Calculated properties

With PBEsol, we obtain for Ba2SnTiO6 (P4/mmm, #123) (remark: doubtful) an electron effective mass of 0.66 electron masses.
With PBE, we obtain for Cs3Cl2Br (Immm, #71) an electron effective mass of 0.41 electron masses.
With vdW-DF-cx, we obtain for ZnGeO2 (Cmc21, #36) an electron effective mass of 0.34 electron masses.
Calculations on 3R-InCuO2 (at a pressure of 1.5 GPa) with mBJ yield an electron effective mass of 0.60 electron masses.
Calculations on YAlN2 (R-3m, #166) with WC yield an electron effective mass of 0.31 electron masses.
Calculations on CsRb5Au2Ge8 (Pmm2) with PBEsol yield an electron effective mass of 0.65 electron masses.
Calculations on Mg4ZrSiO8 (C2/m, #12) with PBE yield an electron effective mass of 0.47 electron masses.
With SCAN, we obtain for La2ScAlO6 (Fm-3m) an electron effective mass of 0.58 electron masses.
With PBEsol, we obtain for Mg2CdZnS4 (R-3m, #166) an electron effective mass of 0.28 electron masses.
Calculations on CsTlAs2F12 (P-1) (-3.6% biaxial strain in the (001) plane) with PBE yield an electron effective mass of 1.02 electron masses.
With LDA, we obtain for TaNbO5 (Pmn21, #31) (biaxially strained by +1.5% in the (001) plane) an electron effective mass of 0.55 electron masses.
Calculations on GeSiO4 (Fmmm, #69) (at a pressure of 12 GPa) with r2SCAN yield an electron effective mass of 0.59 electron masses.
Calculations on Zn4SSe2Te (P3m1, #156) (biaxially strained by +0.8% in the (0001) plane) with GLLB-SC yield an electron effective mass of 0.14 electron masses.
With PBEsol, we obtain for Cd3Se2Te (P3m1, #156) (biaxially strained by +3% in the (0001) plane) (remark: doubtful: the gap is so narrow that the bands may be inverted) an electron effective mass of 0.05 electron masses.
Calculations on Ba3HfTi2O9 (P4/mmm, #123) (at a pressure of 3 GPa) with LDA yield an electron effective mass of 0.61 electron masses.
Calculations on K5NaS3 (P-62m, #189) with PBE yield an electron effective mass of 0.32 electron masses.
With r2SCAN, we obtain for Mg2Sb3AsO12 (Cmm2, #35) an electron effective mass of 0.30 electron masses.
Calculations on Ta2O5 (Cmmm, #65) with AM05 (remark: doubtful) yield an electron effective mass of 0.40 electron masses.
Calculations on NaYC2O6 (C2) (+1.6% uniaxial strain along [100]) with PBE (remark: doubtful) yield an electron effective mass of 2.16 electron masses.
Calculations on Pb2SnTiO6 (P4/mmm, #123) with revTPSS (remark: doubtful) yield an electron effective mass of 0.68 electron masses.
With PBE, we obtain for Li2GeTeO6 (R3, #146) (biaxially strained by -1.5% in the (11-20) plane) an electron effective mass of 0.56 electron masses.
With RPBE, we obtain for ZrS2 (Pca21, #29) (+1.5% strain along the [100] axis, no transverse cell relaxation) an electron effective mass of 0.78 electron masses.
Calculations on ScGaSi2O7 (C2) with mBJ yield an electron effective mass of 2.40 electron masses.
With r2SCAN, we obtain for MgZnW2O8 (P2, #3) (biaxially strained by +2% in the (001) plane) an electron effective mass of 1.60 electron masses.
Calculations on α-Si3N4 (P31c, #159) (biaxially strained by -0.5% in the (0001) plane) with PBEsol yield an electron effective mass of 0.70 electron masses. Experiment gives Si3N4 (amorphous) an electron mass of 0.5 m_e (film, approximate value).
Calculations on CdZnS2 (Ima2, #46) ((100) biaxial strain, ε_∥ = -4.5%, ε_⊥ = 0) with r2SCAN yield an electron effective mass of 0.19 electron masses.
Calculations on SnSi3C4 (P-43m) with LDA yield an electron effective mass of 0.59 electron masses.
Calculations on MgZnSi2O6 (R3) with PW91 yield an electron effective mass of 0.39 electron masses.
Calculations on SnGeSi2O8 (P2/m, #10) (biaxially strained by -0.75% in the (001) plane) with PBEsol yield an electron effective mass of 0.31 electron masses.
With PBEsol, we obtain for theta-Al2O3 (+3% [010] uniaxial strain) an electron effective mass of 0.35 electron masses.
With TPSS, we obtain for CaPbTe2 (P4/mmm) (+2.4% biaxial strain in the (001) plane, other dimensions held) an electron effective mass of 0.15 electron masses.
With PBEsol, we obtain for beta-Li2TiO3 (C2/c, #15) (biaxially strained by +2% in the (100) plane) (remark: doubtful) an electron effective mass of 1.73 electron masses.